Within ωB97M-V//ωB97X-D3(BJ), the gas-phase dissociative electron attachment e⁻ + Al(NMe2) → Al + NMe2⁻ (remark: not checked against measurements) is found to have a 0 K thermochemical limit for the reaction of 3.34 eV.

the electron-induced dipolar dissociation of gaseous PH$_2$F into F⁻ and PH$_2$⁺ was studied in ωB97M-V//ωB97X-D3(BJ) (remark: not checked against measurements), where its 0 K thermochemical limit for the reaction equals 11.14 eV.

Within B2GP-PLYP-D3(BJ)//ωB97X-D3(BJ), dissociative attachment of a free electron to an isolated WCl molecule to form W⁻ and Cl (remark: not checked against measurements) is found to have a 0 K thermochemical limit for the reaction of 3.31 eV.

the gas-phase dissociative ionization e⁻ + Si(GeH3)(OMe)3 → Si(GeH3)(OMe)2 + OCH3⁺ (rearranged) + 2 e⁻ was studied in ωB97M-V//ωB97X-D3(BJ) (remark: not checked against measurements), where its 0 K thermochemical limit for the reaction equals 12.23 eV.